Simulation summary

Q: What does PET-OMat-S (machine-learned potential) give for CoPtSi2 in P4/mmm, #123 (remark: doubtful: it relaxed to a cell whose proportions differ from the given one's by over 8%)?
A: The E_form is -0.26 eV per atom.